First-principles data

compound	symmetry	system	functional	remark	result
perovskite SrHfO3 with 1 Ca substituting for Hf and 1 O vacancy per 8 formula units	-	minimum-energy configuration among those sampled, fully optimized, P1 symmetry, a ≤ b ≤ c in pseudocubic notation, monodomain, clamped-cell response at 0 K	r²SCAN+rVV10 with PBEsol's Born charges and ε∞	this method missed its lab check	average static permittivity ⟨ε_s⟩ 28.4; static dielectric constant along a 30.3; b-axis static dielectric constant 26.2; zero-frequency relative permittivity for E ∥ c 28.7
OSiO* → SiO* + O* on Ir(211)	-	-	harmonic transition-state theory on optB88-vdW//rev-vdW-DF2	the same calculation in rev-vdW-DF2 missed its lab check on barriers	decadic logarithm of the forward rate coefficient in s⁻¹ at 200 °C -1.2; decadic logarithm of the forward rate coefficient in s⁻¹ at 300 °C 1.3; decadic logarithm of the forward rate coefficient in s⁻¹ at 400 °C 3.1; log10 of the reverse rate coefficient in s⁻¹ per surface site at 300 °C, for unit coverages of the reacting species 0.0
amorphous Si3N4 with 4.3 NH2 and 4.3 NH per nm²	-	reaction N-H* + PH2(tBu) → N-PH(tBu)* + H2 (PH2(tBu) = (tert-butyl)phosphine), 1.16 nm² cell	rev-vdW-DF2//r²SCAN+rVV10	not checked against measurements; its edge-sharing tetrahedra may be unusually reactive; one patch of a glass that a learned potential made; the slab has a lower form	energy change of reaction from isolated reactants to adsorbed products -0.14 eV; reaction energy including product desorption, relative to the separated reactants -0.06 eV; desorption energy of the gaseous by-product 0.08 eV
amorphous InGaO_x (In/Ga = 2/1)	-	O atom (bonded to 3 In and 1 Ga at 1.82 to 2.39 Å), pristine, quenched model 2	r²SCAN	such values missed their lab check; a learned potential made the glass	C_Q(¹⁷O) -2.27 MHz; EFG asymmetry parameter η 0.76
diamond cubic Si	Fd-3m	In on Si's site next to Zn on Si's site, charge -1, atom: Zn with 3 Si at 2.32 Å and 1 In at 2.85 Å, part of the defect	r²SCAN ΔSCF	such values missed their lab check, which had only other elements; one k-point can split like atoms by about 0.3 eV	Zn 2p core-level binding energy shift relative to substitutional Zn on the Si site in charge state -2 1.04 eV; initial-state Zn 2p binding-energy shift with respect to the Zn_Si defect with charge -2 0.85 eV; core-hole screening contribution to the Zn 2p binding-energy shift with respect to substitutional Zn_Si with charge -2 0.19 eV
W (110), bare	-	reaction HfCp(NMe2)3 → C11H22HfN3* + H* (by C-H scission; HfCp(NMe2)3 = (cyclopentadienyl)tris(dimethylamido)hafnium) at a full inhibitor layer of ethanethiol (bound by EtSH → C2H5S* + ½ H2; 6.1 per nm²), at a gas pressure of 10 Pa, in a 1.48 nm² simulation cell	transition-state theory on r²SCAN+rVV10	not checked against measurements; a product has no bond to the surface, and might desorb; an unconfirmed saddle; with estimated vibrations	log10 of net reaction events per site per second at 150 °C, disregarding competing reactions -32.2; log10 of net reaction events per site per second at 250 °C, disregarding competing reactions -27.4; log10 of net reaction events per site per second at 350 °C, disregarding competing reactions -24.1
gas-phase reaction GeMe(NH2)3 → Ge(NH2)3 + Me	-	-	r²SCAN-D4//PBE0-D3(BJ)	-	BDE at 298 K 291.6 kJ/mol
clean RuAl(110) surface after uptake of 12.0 I atoms/nm²	-	periodic surface cell, 1.00 nm² in area	rev-vdW-DF2//r²SCAN+rVV10	a rebuilt layer, which a real surface needn't reach; r2SCAN+rVV10 missed its lab check on level shifts; r2SCAN+rVV10's magnetism here may be an artefact	Φ 5.56 eV; ΔΦ relative to the unmodified surface 0.63 eV
wurtzite GaN	P63mc, no. 186	Ga vacancy (V(Ga)), charge -1, spin 1, about Cs symmetry, nucleus: Ga with 4 N at 1.92 to 1.95 Å, 1.93 Å from the atom with the most spin, mean of 2 alike	HSE	-	atomic spin population (Voronoi partitioning) -0.002 electrons; PAW-sphere s spin population of the atom -0.005 electrons; spin-up minus spin-down p occupation in the atom's PAW sphere -0.011 electrons; N_d↑ − N_d↓ in the atom's PAW sphere 0.010 electrons
amorphous indium gallium zinc oxide with an atomic ratio of In:Ga:Zn = 5:1:3	-	O atom (bonded to 1 In, 1 Ga and 2 Zn; 3.24 Å from the defect) at interstitial H (charge -1; as H on metal; nearest metals Zn at 1.7 Å, Zn at 1.8 Å, Zn at 1.9 Å, In at 3.3 Å and In at 3.3 Å)	LAK on r²SCAN geometries	such values missed their lab check; a learned potential made the glass; usually not the lowest form at this charge	C_Q(¹⁷O) -4.20 MHz
4H-SiC	-	substitutional Gd impurity at the C site (Gd(C)), lattice site of multiplicity 2 and Wyckoff letter a, bonded to 4 Si, bond lengths averaging 1.89 Å	r²SCAN	-	nearest-neighbor Gd-C distance (charge state -1) 2.43 Å; Gd off-site displacement, q = -1 0.93 Å
tetragonal Mo5Si3	I4/mcm, no. 140	substitutional C impurity at the Si site (C(Si)), Si(8h)	RPBE + defect scattering theory	not checked against measurements	isotropic average of the dilute-limit defect resistivity per at.% 33.6 μΩ cm per at.%